- the reaction RuCp(CO)2* → Ru(CO)2* + (Cp)* on Ru(0001): rev-vdW-DF2 (remark: this method missed its lab check; a much lower path may exist; DFT didn't follow the whole path) activation barrier relative to the adsorbed reactant 1.19 eV